Task: estimate the DD-PBE0 on HSE06 geometries result for the Mn–Mg complex (Mn_{Ga}–Mg_{Ga}) in wurtzite GaN (space group P63mc, hexagonal) (charge 0, spin 3/2, about Cs symmetry, nucleus: Ga with 4 N at 1.94 to 1.98 Å, 3.17 Å from the atom with the most spin, mean of 2 alike).
Answer: nuclear quadrupole coupling constant (NQCC) of gallium-69 9.03 MHz and spin density integrated over the atom's Voronoi cell 0.006 electrons

Task: estimate the r²SCAN+rVV10//rev-vdW-DF2 result for the surface reaction SiH3Cl* → SiH2Cl* + H* on nickel-terminated δ-Ni2Si(100) (axes b < a < c) precovered with 13.4 silicon atoms/nm² (periodic surface cell of 1.05 square nanometres) (remark: the same calculation in rev-vdW-DF2 missed its lab check on clean surfaces' barriers; the surface itself rearranges).
Answer: ETS − EIS, with the adsorbed reactant as initial state 0.44 eV, transition-state energy relative to the separately adsorbed products 2.28 eV and apparent activation barrier, referenced to the gas-phase reactant 0.05 eV